First-principles data

α-PbO2-type SnO2 (Pbcn) was studied in r2SCAN meta-GGA, where its density equals 7.03 g/cm³, its energy above competing phases equals 17 meV/atom and its cohesive energy equals 4.83 eV/atom. Experimentally, SnO2 (P42/mnm) has a cohesive energy of 1381.1 kJ/mol, or 4.7714 eV per atom (enthalpy of atomisation at 298.15 K). Experimentally, SnO2 (tetragonal, hexagonal or orthorhombic) has a density of 6.95 g/cm³.

Ti3VC4 (Pm-3m) was studied in r2SCAN meta-GGA, where its density equals 5.14 g/cm³, its energy above competing phases equals 26 meV/atom, its cohesive energy equals 7.00 eV/atom and its states at Fermi level equals 0.29 per eV per atom.

Within r2SCAN meta-GGA, V2OsB2 (Pmmn) is found to have a density of 10.44 g/cm³, an energy above competing phases of 36 meV/atom, a cohesive energy of 6.63 eV/atom and a states at Fermi level of 0.51 per eV per atom.

ZrTe2 (P-3c1) was studied in r2SCAN+D4, where its density equals 5.74 g/cm³, its energy above competing phases equals 20 meV/atom and its states at Fermi level equals 0.18 per eV per atom. Experiment gives ZrTe2 (P-3m1) a density of 6.38 g/cm³.

Within r2SCAN meta-GGA, BeIn2O4 (Pnma) is found to have a density of 6.33 g/cm³, an energy above competing phases of 34 meV/atom and a cohesive energy of 4.99 eV/atom.

Hf3C2S (P63/mmc) was studied in r2SCAN meta-GGA, where its density equals 11.61 g/cm³, its energy above competing phases equals -7 meV/atom, its cohesive energy equals 7.57 eV/atom and its states at Fermi level equals 0.15 per eV per atom.

ScNiB3 (R-3m) was studied in r2SCAN meta-GGA, where its density equals 4.86 g/cm³, its energy above competing phases equals 110 meV/atom, its cohesive energy equals 5.99 eV/atom and its states at Fermi level equals 0.35 per eV per atom.

Within r2SCAN meta-GGA, VNiB (Pnma) is found to have a density of 7.09 g/cm³, an energy above competing phases of 37 meV/atom, a cohesive energy of 5.75 eV/atom and a states at Fermi level of 0.19 per eV per atom.

Within r2SCAN meta-GGA, HgPt4Te3 (P-3m1) is found to have a density of 12.30 g/cm³, an energy above competing phases of 42 meV/atom, a cohesive energy of 4.02 eV/atom and a states at Fermi level of 0.27 per eV per atom.

Within r2SCAN meta-GGA, BaCa2N2 (P-3m1) is found to have a density of 4.07 g/cm³, an energy above competing phases of 80 meV/atom and a cohesive energy of 3.92 eV/atom.

Ca2Mo3O8 (P-1) was studied in r2SCAN+U+rVV10, where its density equals 4.77 g/cm³ and its energy above competing phases equals 59 meV/atom.

Pr2SeS2 (Pnma) was studied in r2SCAN+rVV10, where its density equals 5.63 g/cm³.

Within r2SCAN meta-GGA, Cu3Ga5Sb2S6 (I-43m) is found to have a density of 4.81 g/cm³, an energy above competing phases of 61 meV/atom and a cohesive energy of 3.56 eV/atom.

Within SCAN, Y2HfRu (Pnma) is found to have a density of 7.72 g/cm³ and a states at Fermi level of 1.02 per eV per atom.

Within r2SCAN meta-GGA, Ti3NbTc4 (I4/mmm) is found to have a density of 8.64 g/cm³, an energy above competing phases of -4 meV/atom, a cohesive energy of 6.22 eV/atom and a states at Fermi level of 0.72 per eV per atom.

Within r2SCAN meta-GGA, MnCo2Pt3 (Cmmm) is found to have a density of 15.12 g/cm³, an energy above competing phases of 41 meV/atom, a cohesive energy of 5.28 eV/atom and a states at Fermi level of 0.50 per eV per atom.

Within r2SCAN+rVV10, TaSeS (Pnma) is found to have a density of 7.66 g/cm³ and an energy above competing phases of 0 meV/atom.

Within r2SCAN+U, Ni5OF8 (Immm) is found to have a density of 4.85 g/cm³ and an energy above competing phases of 50 meV/atom.

Within r2SCAN meta-GGA, Ag (Fm-3m) is found to have a density of 10.34 g/cm³, a cohesive energy of 2.86 eV/atom and a states at Fermi level of 0.258 per eV per atom. Experimentally, it has a density of 10.5 g/cm³ (bulk) and a cohesive energy of 284 kJ/mol (0 K).

Li2Ca3Mg2Al2N6 (P21/c) was studied in r2SCAN+rVV10, where its density equals 2.98 g/cm³, its energy above competing phases equals -3 meV/atom and its cohesive energy equals 4.51 eV/atom.

Within r2SCAN meta-GGA, Zr3Pb2C2 (R-3m) is found to have a density of 9.08 g/cm³, a cohesive energy of 6.11 eV/atom and a states at Fermi level of 0.342 per eV per atom.

Within r2SCAN meta-GGA, BaMn4FeGe3 (P4/mmm) is found to have a density of 6.24 g/cm³, an energy above competing phases of 30 meV/atom, a cohesive energy of 3.78 eV/atom and a states at Fermi level of 0.27 per eV per atom.

Within r2SCAN meta-GGA, BeSiN2 (P-4m2) is found to have a density of 3.27 g/cm³, an energy above competing phases of 9 meV/atom and a cohesive energy of 5.90 eV/atom. When BeSiN2 (wurtzite, P63mc) is measured, the density is 3.24 g/cm³ (calculated from lattice parameters, X-ray).

Within r2SCAN+rVV10, MgInF3 (Pm-3m) is found to have a density of 4.89 g/cm³, an energy above competing phases of 93 meV/atom and a cohesive energy of 4.41 eV/atom.

Within r2SCAN meta-GGA, RbBa3Zr4O12 (Im-3m) is found to have a density of 5.86 g/cm³, an energy above competing phases of 34 meV/atom, a cohesive energy of 6.53 eV/atom and a states at Fermi level of 0.33 per eV per atom.

Within r2SCAN meta-GGA, KZr10O2N9 (P-3m1) is found to have a density of 6.73 g/cm³, an energy above competing phases of 28 meV/atom, a cohesive energy of 6.91 eV/atom and a states at Fermi level of 0.22 per eV per atom.

Within r2SCAN+rVV10, TiTaCo2SiP (P-4m2) is found to have a density of 8.11 g/cm³ and a cohesive energy of 6.05 eV/atom.

CuPd6PtS8 (P-4) was studied in r2SCAN meta-GGA, where its density equals 6.94 g/cm³, its energy above competing phases equals 22 meV/atom, its cohesive energy equals 4.05 eV/atom and its states at Fermi level equals 0.12 per eV per atom.

Within r2SCAN meta-GGA, MgZr3N4 (Pm-3m) is found to have a density of 6.29 g/cm³, an energy above competing phases of -19 meV/atom, a cohesive energy of 6.55 eV/atom and a states at Fermi level of 0.16 per eV per atom.

Within r2SCAN meta-GGA, YMo15C8 (P1) is found to have a density of 8.79 g/cm³, an energy above competing phases of 55 meV/atom, a cohesive energy of 6.35 eV/atom and a states at Fermi level of 0.50 per eV per atom.

Within r2SCAN+U, CaMn(CO3)2 (R-3) is found to have a density of 3.18 g/cm³ and an energy above competing phases of -1 meV/atom. Measurements on it find a density of 3.12 g/cm³ (kutnohorite).

Within r2SCAN meta-GGA, Ti2Mo2Mn (R-3m) is found to have a density of 7.52 g/cm³, an energy above competing phases of 45 meV/atom, a cohesive energy of 4.85 eV/atom and a states at Fermi level of 0.85 per eV per atom.